{"compound": "thermal ALD of IrAl on Al/Ir-terminated IrAl(110) from Ir(C2H4)2Cp, then AlI3, then H2", "system": "doses: 10 Pa for 2 s then 100 Pa for 10 s then 100 Pa for 10 s, with 5 s purges", "method": "a mean-field microkinetic model on rev-vdW-DF2 (worse than guessing on published processes)", "remark": "this model missed its lab check; the window may not be saturated; the model has no sink for the precursor's carbon, so any that stays limits growth; the precursor may go on decomposing, so the real window may end far lower; the film may be impure; by-products leave only because the model's crowding weakens their binding", "lower bound of the atomic layer deposition temperature window, scanned over 50–400 °C [°C]": 125}
{"compound": "thermal ALD of nickel on Ni(111) with Ni(CO)4 as the precursor, followed by O2 and then H2", "system": "doses: 10 Pa for 2 s then 100 Pa for 10 s then 100 Pa for 10 s, with 5 s purges", "method": "a mean-field microkinetic model on optB88-vdW//rev-vdW-DF2 (worse than guessing on published processes)", "remark": "this model missed its lab check; the model has no sink for the precursor's carbon, so any that stays limits growth; saturation is unsure, as dense layers rebuild the surface", "lower bound of the atomic layer deposition temperature window, scanned over 50–400 °C [°C]": 50}